Computed values

crystal  case  theory  remark  result
Al(CH2CHCH2)(CH3)2* on Al/Ir-terminated IrAl(110)  -  optB88-vdW//rev-vdW-DF2  the same calculation in rev-vdW-DF2 missed its lab check on binding energies; some starts fell apart, so it may be short-lived  free energy of adsorption with harmonic vibrational contributions at 200 °C and 10 Pa -1.07 eV; free energy of adsorption with harmonic vibrational contributions at 300 °C and 10 Pa -0.75 eV; free energy of adsorption with harmonic vibrational contributions at 400 °C and 10 Pa -0.43 eV
the reaction CH3C(CH2)C(CH2)(CH3)O* → dmbd* + O* on Ru(10-11)  dmbd: 2,3-dimethylbutadiene  r2SCAN+rVV10//rev-vdW-DF2  not checked against measurements  ΔE_rxn (species adsorbed separately) -1.19 eV
Co_5 cluster on uncovered β-Si3N4(0001)  unreacted with the surface  GGA-PBEsol  the same calculation in r2SCAN+rVV10 missed its lab check; an atom lies within the surface; the surface is metastable, as it has a lower form  energy of the heaped or upright form less the flat-lying form 0.18 eV
adatom of H on free-standing monolayer WS2 (2H) under 2% biaxial compression  -  dielectric-dependent range-separated hybrid r2SCAN  the same atoms are lower as another defect; such values missed their lab check  charge-state transition level (+/0) referenced to the VBM 1.44 eV; charge-state transition level (+/0) under the CBM 1.68 eV; vacuum-aligned ε(+1/0) -4.92 eV
clean GaN(0001) with N adatoms, strained by +1.5% in its plane  reaction 2 N (adatoms) → N2(g) (desorption of a group V dimer) at two adatoms in neighbouring hollows (bare N and bare N), not counting the cost of moving one adatom there from the 2×2 pattern, 1.08 nm² cell  HSE06-D3(BJ)//r2SCAN+rVV10  not checked against measurements; a spin crossing wasn't calculated; its electronic state is in doubt  ΔE‡ 3.23 eV
Ti(NH3)I4* → Ti(NH2)(HI)I3* on N/Ti-terminated TiN(100)  -  RPBE//rev-vdW-DF2  this method puts whole depositions too far uphill; a pose with a barely broken bond is lower  ΔE_rxn (species adsorbed separately) 2.13 eV
W-doped Σ5 (310)[001] symmetric tilt grain boundary of bcc Mo  one solute atom per 0.78 nm²  RPBE  only its sign in r2SCAN was checked against measurements  free-surface minus interface segregation energy per solute atom (Rice-Wang, negative = embrittling), with the most stable site on either fracture surface -0.02 eV
Si(100)-(2×1), with one H on each dimer atom  S atom (in ClOS; bonded to O and Cl) of reacted SOCl2 (split into ClOS (on Si) and Cl (on Si)), coverage 0.85 per nm²  PBEsol ΔSCF on r2SCAN+rVV10 geometries  not checked against measurements; other products may be lower; less sure, as electrons probably drifted into a level that the hole pulls down  S 2p3/2 core-level shift relative to S bonded to O and 2 Cl in gas-phase SOCl2 -4.92 eV
Cl atom transfer from adsorbed AlHCl to the Al-terminated θ-CuAl2(001) surface, leaving AlH*  -  harmonic transition-state theory on rev-vdW-DF2  this method missed its lab check on barriers  log₁₀ of the forward rate constant kf (s⁻¹) at 200 °C 8.4; log₁₀ of the forward rate constant kf (s⁻¹) at 300 °C 9.1; log₁₀ of the forward rate constant kf (s⁻¹) at 400 °C 9.6; log10 of the reverse rate constant in s⁻¹ at 300 °C, per site at unit coverages 9.0
Er-doped layered hexagonal AlN (50% of cation sites, layers held flat)  stress-free, one quasi-random Al24Er24N48 cell  HSE06 on r2SCAN+rVV10 geometries  not checked against measurements; 4f levels left out  valence band edge relative to the wurtzite VBM, with levels aligned at the anions 0.89 eV; ΔCBM vs. wurtzite, anion alignment -0.46 eV
Si-monolayer-covered Ge(001)-(2×1), H-terminated except at the reaction site  reaction Cl* + H* → HCl(g) (recombinative desorption) with one atom from each of two neighbouring top atoms that aren't dimerised (SiH-Cl and SiH-H), 2.56 nm² cell  RPBE//r2SCAN+rVV10  not checked against measurements  reaction energy ΔEr to the isolated products 0.53 eV; energy of reaction to the adsorbed products (desorption not included) 0.62 eV; energy cost of desorbing the gaseous product from the surface -0.09 eV
polar Pca2₁ HfO2 containing Sc on 6.25% of cation sites together with compensating O-site vacancies on 1.56% of O sites  (001) film at 0% biaxial strain, one quasi-random Hf30Sc2O63 cell  r²SCAN  not checked against measurements  mean static dielectric constant at fixed strain 21.4; ε⊥ (static, normal to the film plane, fixed strain) 22.3; orientationally averaged ε∞ 4.67; κ along the long axis a (static, fixed strain) 19.0; εb at fixed strain (static) 22.9; εcc(0) at fixed strain, c being the polar axis 22.3
SiHCl2(ads) → SiCl2(ads) + H(ads) on Si-terminated tetragonal WSi2(112)  -  harmonic transition-state theory on optB88-vdW//rev-vdW-DF2  the same calculation in rev-vdW-DF2 missed its lab check on barriers  log₁₀ of the forward rate constant kf (s⁻¹) at 200 °C 6.1; log₁₀ of the forward rate constant kf (s⁻¹) at 300 °C 7.1; log₁₀ of the forward rate constant kf (s⁻¹) at 400 °C 7.9; log10 of the reverse rate constant in s⁻¹ at 300 °C, per site at unit coverages 5.2
amorphous InGaZnO_x (In/Ga/Zn molar ratio 1/1/4)  H atom (neighbours Ga at 1.65 Å (which has 3 O), Zn at 1.72 Å (3 O); nearest O at 2.79 and 2.80 Å) at an O vacancy holding one H (charge -1; as H on metal; the missing O was bonded to 2 Ga and 1 Zn; nearest metals Ga at 1.8 Å, Zn at 1.9 Å, Ga at 2.7 Å, Ga at 3.1 Å and Ga at 3.4 Å)  HSE06 on r2SCAN geometries  such values missed their lab check, which had only other elements; a learned potential made the glass; it may ionize in a larger cell; metals trap two of the electrons, and in HSE06 such forms are almost never as stable as charge +1  ²H quadrupole coupling C_Q (eQV_zz/h) 0.086 MHz; η (EFG) 0.18
bare Rh(111)  Cl atom (bonded to Al) of intact adsorbed AlMeCl2, coverage 1.01 per nm²  PBEsol ΔSCF on r2SCAN+rVV10 geometries  not checked against measurements  core-level Cl 2p3/2 binding-energy shift (relative to Cl bonded to Al in gaseous AlMeCl2, after adding the adsorbate-free surface's work function) -2.33 eV
amorphous oxide of In and Ga in the atomic ratio 1:1  Ga atom (neighbours O at 1.83, 1.85, 1.86 and 1.87 Å; nearest metal Ga at 2.94 Å), defect-free, quenched sample 4  r2SCAN ΔSCF  not checked against measurements; a learned potential made the glass  Ga 2p core-level shift (CLS) from the mean Ga binding energy in the pristine film 0.21 eV